DFT results

Li₂BeSiO₄ [Pmn2₁]
functional: r²SCAN
theoretical direct band gap: 6.44 eV

Sb₄Te₃Se₃ [R3m]
functional: HSE06
theoretical direct band gap: 0.34 eV

Ba₂LuBeO₃(BO₃) [Cm]
functional: HSE06
theoretical direct band gap: 5.76 eV

La₂PdH₂O₂ [I4/mmm]
functional: HSE06
theoretical direct band gap: 1.69 eV

Lu₂Zr₃O₉ [C2]
functional: HSE06
theoretical direct band gap: 5.75 eV

Ba3P14 [P-1]
functional: HSE06
theoretical direct band gap: 2.55 eV

Be₂BO₂N [R3m]
functional: GGA-PBE
theoretical direct band gap: 6.11 eV

NaV₂F₆ [C2/m]
functional: PBE+U
theoretical direct band gap: 0.51 eV

Ba₂Sn [Pnma]
functional: HSE06
theoretical direct band gap: 0.37 eV

Y₂O₂Te [I4/mmm]
functional: HSE06
theoretical direct band gap: 3.04 eV
calculated density: 5.88 g cm⁻³
decomposition energy (negative if stable): -102 meV per atom

Mg₂MnPBr₃ [P3m1]
functional: r2SCAN+rVV10
theoretical direct band gap: 1.04 eV

NaSiO2(OH) [P21]
functional: HSE06
theoretical direct band gap: 6.47 eV

K₂(OH)Br [P2₁/m]
functional: HSE06
theoretical direct band gap: 5.17 eV

LuWN₃ [C2/c]
functional: HSE06
theoretical direct band gap: 3.17 eV

Sr3Ir(CN)3 [P63/m]
functional: HSE06
theoretical direct band gap: 1.95 eV

Ag2Te4IBr [C2]
functional: HSE06
theoretical direct band gap: 1.64 eV